Computed values

An Au atom occupying a Ga lattice site in wurtzite gallium(III) nitride (charge +1, spin 3/2, about C3v symmetry, nucleus: Ga with 4 N at 1.93 to 1.96 Å, 3.25 Å from the atom with the most spin, mean of 3 alike) was studied in r2SCAN on HSE06 geometries (remark: the isotropic part lacks core polarization; in a test radical the isotropic part was over 25% off the all-electron value), where its gallium-69 contact hyperfine constant equals -17.9 MHz and its anisotropic part (A∥ − a_iso)/2 of the ⁶⁹Ga hyperfine interaction equals 0.86 MHz.